DFT results

Crystal  Symmetry  System  Functional  Remark  ΔEf [eV]
trigonal InAl3PAs3  P3m1, #156  neutral Al-on-In antisite, 32-atom cell, from the pure elements  SCAN+rVV10  doubtful: it includes the strain energy of another functional's geometry  -0.82
triclinic Sn4Ge3  P1, #1  neutral Ge vacancy (site 5 of 6), 28-atom cell, Ge-rich  BEEF-vdW  doubtful: it includes the strain energy of another functional's geometry  0.47
tetragonal Ti2CrRh  P4/mmm, #123  neutral Ti-on-Cr antisite, 32-atom cell, from the pure elements  HSE06  doubtful: it includes the strain energy of another functional's geometry  -1.05
tetragonal Ba2In7Al  P-4m2, #115  neutral Ba vacancy, 30-atom cell, from the pure elements  LDA  doubtful: it includes the strain energy of another functional's geometry  3.31
orthorhombic Mg3Zn4O7  Imm2, #44  neutral Zn vacancy (site 2 of 2), 28-atom cell, from the pure elements  PBEsol+D3(BJ)  doubtful: it includes the strain energy of another functional's geometry  6.47
hexagonal Y3Pd3Ag2  P6_3/mcm, #193  neutral Y-on-Pd antisite, 32-atom cell, from the pure elements  PBEsol  -  1.88
tetragonal Ta2NbO6  P4_2/mnm, #136  neutral Nb vacancy, 36-atom cell, from the pure elements  PET-OMat-S (machine-learned potential)  -  0.21
tetragonal HfNi4Si2  P4_2/mnm, #136  neutral Ni-on-Si antisite, 28-atom cell, from the pure elements  AM05  doubtful: it includes the strain energy of another functional's geometry  2.28
monoclinic IrPt3Ge4  Pm, #6  neutral Pt vacancy (site 1 of 3), 32-atom cell, from the pure elements  vdW-DF-cx  doubtful: it includes the strain energy of another functional's geometry  1.18
tetragonal Al2Te3  I4_1md, #109  neutral Te vacancy (3-fold site), 40-atom cell, Te-rich  r²SCAN  -  2.91
Ca2Pt3Cu  R-3m  neutral Cu-on-Ca antisite, 24-atom cell, from the pure elements  r²SCAN+SOC  doubtful: it includes the strain energy of another functional's geometry  2.34
trigonal ZrTiSn2Se8  P3m1, #156  neutral Sn vacancy (site 2 of 2), 48-atom cell, from the pure elements  r²SCAN+D3(BJ)  -  4.79